Calculated properties

the aqueous conversion of [Cr(NH3)(H2O)5]²⁺ (octahedral, quintet) to [Cr(NH3)(H2O)3]²⁺ (square planar, quintet) (balancing H2O in the liquid state) was studied in PBE0-D3(BJ)/SMD//B3LYP-D4 with no outer waters (remark: not checked against measurements), where its standard Gibbs energy change (ΔG°, 25 °C) equals 9.2 kJ/mol. Within r²SCAN-D4/SMD//B3LYP-D4 with no outer waters, the aqueous conversion of [Bi(C6H5O2)(H2O)6]²⁺ (distorted pentagonal bipyramidal, singlet, ligand bound by 1 phenolic O, protonated at phenolic O) to [Bi(C6H5O2)(H2O)5]²⁺ (pentagonal bipyramidal, singlet, ligand bound by 1 phenolic O and 1 phenolic OH, protonated at coordinated phenolic O) (balanced by liquid water; ligand, in any protonation state: catecholate) (remark: not checked against measurements) is found to have a standard Gibbs energy change (ΔG°, 25 °C) of -11.1 kJ/mol.